The Fᵢ defect in wurtzite ZnO (P6₃mc, hexagonal) (in the q = -1 charge state) was studied in DFT-PBEsol, where its fluorine–zinc distance for the 3 closest zinc neighbors equals 2.03 Å, its harmonic fluorine–zinc stretch constant for the 3 closest zinc atoms equals 4.6 eV/Å², its fluorine–oxygen distance for the 3 closest oxygen neighbors equals 2.36 Å, its harmonic fluorine–oxygen stretch constant for the 3 closest oxygen atoms equals 5.1 eV/Å², its distance from F to each of its 4th through 6th closest Zn neighbors equals 2.50 Å and its radial spring constant between fluorine and the 4th to 6th closest zinc atoms equals -0.1 eV/Å².